Compound	Symmetry	System	Theory	DOS within ~0.4 eV of E_F [states/eV per atom]
Au7Ag3Sn2	P2/m	In substituting for Sn, 1 in 4	DFT-PBEsol	0.346